Ga7AlN2P6 (Cm), Si substituting for N (next to 3 Al and 1 Ga), 1 in 6 by r²SCAN+D4 => total spin moment m<sub>s</sub> of the cell 1.071 μB, largest on-site spin moment 0.171 μB